- Ag₂CdSnS₂Se₂ in #42: SevenNet-l3i5 (machine-learned potential) formation enthalpy -0.35 eV per atom
- Mg₂Pd₄Pt₂B in #139: DFT (r2SCAN) formation enthalpy -0.66 eV per atom